Ti6RuPd [Pm-3]
functional: HSE06
N(E) within ~0.2 eV of EF: 0.803 states/eV per atom

Tl2CdTiS4 [I-42m]
functional: WC
theoretical bandgap energy: 1.29 eV

IrTi7 [Fmmm]
functional: r2SCAN
density: 6.614 g/cm³
average distance from each atom to its closest neighbor: 2.658 Å
unit-cell parameter a: 5.415 Å
lattice constant b: 8.921 Å
c-axis length: 10.96 Å
shortest interatomic distance involving Ir: 2.574 Å

PtCuPTe2 [Cmc21], +2% biaxial strain in the (100) plane
functional: r2SCAN
theoretical bandgap energy: 0.00 eV

BaCaPb [P4/nmm]
functional: HSE06
theoretical minimum direct band gap: 0.628 eV
VRH shear modulus G: 16.38 GPa
VRH Young's modulus: 40.59 GPa
stiffness matrix element C11: 52.55 GPa
stiffness matrix element C12: 5.62 GPa
stiffness matrix element C13: 18.22 GPa

La4CoBiSb [Amm2], +3% uniaxial strain along [100]
functional: r²SCAN+rVV10
N(E) within ~0.2 eV of EF: 0.668 states/eV per atom
E_strain: 8.299 meV atom⁻¹
uniaxial stress (+ tensile, − compressive): 2.788 GPa

monoclinic tetrathiafulvalene (C6H4S4)
functional: HSE06+D3(BJ)
remark: doubtful
conduction-band effective mass: 1.29 m_e

WCo2 [C2/m]
functional: PBEsol
N(E) within ~0.2 eV of EF: 1.100 states/eV per atom

magnesium orthogermanate [C2/m], on the lattice of Mg2SnO4
functional: HSE06
remark: doubtful: a control may not isolate what it is meant to, or may not be quite as described
theoretical bandgap energy: 4.36 eV
measured: Mg2GeO4 (spinel, Fd-3m): optical gap = 5.1 eV (film, spectroscopic ellipsometry)

Ca2RhZnO6 [C2/m], at 2.5 GPa
functional: PBEsol
net spin moment: 0.26 μB per atom

TaIrCu4 [F-43m]
functional: SevenNet-l3i5 (machine-learned potential)
enthalpy of formation: -0.09 eV per atom

Lu4CO3 [Cmmm]
functional: r2SCAN
N(E) within ~0.2 eV of EF: 0.253 states/eV per atom

BaSrCdLaTe4 [P2/m]
functional: PBEsol
enthalpy of formation: -1.28 eV per atom

C6H2B2Cl2O4 [P-1], at 6 GPa
functional: rVV10
softest optical mode frequency at q = 0 (negative if unstable): 111.1 cm^-1

ordered Mg3Ga0.5Al0.5 [P4/mmm]
functional: TPSS
N(E) within ~0.2 eV of EF: 0.391 states/eV per atom

La3Fe2O7 [I4/mmm]
functional: r2SCAN
mean atomic volume: 13.0 A^3/atom

RbRuS2 [C2/c], at 1.5 GPa
functional: MACE-MPA-0 (machine-learned potential)
mean atomic volume: 25.5 A^3/atom

Mo2Co [I4/mcm]
functional: PBEsol
N(E) within ~0.2 eV of EF: 1.052 states/eV per atom

TiWPt2Al4 [Pmm2], -3% biaxial strain in the (001) plane
functional: EAM (force field)
remark: doubtful: it relaxed to a cell whose proportions differ from the given one's by over 8%
mean atomic volume: 16.2 A^3/atom

ordered In0.5Ga0.5Bi [P3m1]
functional: MACE-MPA-0 (machine-learned potential)
stiffness matrix element C44: 10.40 GPa
Hill-averaged Poisson ratio: 0.347
speed of sound (longitudinal, polycrystalline): 2.665 km/s
transverse sound velocity vt of the polycrystalline aggregate: 1.289 km/s
Debye temperature derived from elastic moduli: 130.7 K

Mo3Ru3Ga2 [R3m], +2% biaxial strain in the (0001) plane
functional: HSE06
mean atomic volume: 14.6 A^3/atom

AgSb2Br12 [P-1]
functional: rVV10
N(E) within ~0.4 eV of EF: 0.644 states/eV per atom
VRH shear modulus G: 6.98 GPa
VRH Young's modulus: 18.70 GPa
Hill-averaged Poisson ratio: 0.339

K2CrSe2 [Ibam]
functional: PBEsol
remark: not the ground state
N(E) within ~0.2 eV of EF: 0.492 states/eV per atom
DOS spin polarization near EF: 100 %
largest local magnetic moment (spin contribution): 3.451 μB

Pd2In3Bi [Fmm2]
functional: HSE06
N(E) within ~0.2 eV of EF: 0.308 states/eV per atom
VRH shear modulus G: 27.54 GPa
VRH Young's modulus: 74.45 GPa
Hill-averaged Poisson ratio: 0.352
speed of sound (longitudinal, polycrystalline): 3.475 km/s
transverse sound velocity vt of the polycrystalline aggregate: 1.662 km/s

In8AlGaAs10 [Cm], +2% uniaxial strain along [010]
functional: PET-OMAD-S (machine-learned potential)
E_strain: 2.491 meV atom⁻¹
uniaxial stress (+ tensile, − compressive): 1.423 GPa

Na2MnSnS4 [I-4]
functional: r2SCAN
mean atomic volume: 25.3 A^3/atom

IrPdSi [P4/nmm]
functional: r2SCAN
enthalpy of formation: -0.35 eV per atom

Rb2CaZn2S4 [C2/m]
functional: PBEsol
remark: doubtful
direction-averaged hole mass mh (harmonic mean): 0.941 m_e

Rb3SbO4 [Imm2], on the lattice of Cs3SbO4
functional: PBEsol+D3
remark: doubtful
direction-averaged hole mass mh (harmonic mean): 4.149 m_e

InGa6As5P2 [Imm2]
functional: vdW-DF-cx
remark: doubtful: it includes the strain energy of another functional's geometry
enthalpy of formation: -0.31 eV per atom

Ni3Ga [I4/mmm]
functional: PET-OMat-S (machine-learned potential)
enthalpy of formation: -0.27 eV per atom

MnFe2 [Fmmm], +0.8% biaxial strain in the (001) plane
functional: LDA (VWN)
net spin moment: 1.61 μB per atom